| Compound | Space group | Method | Volume [Å3/atom] |
|---|---|---|---|
| MnCrO3 | P-1 | DFT-r2SCAN | 10 |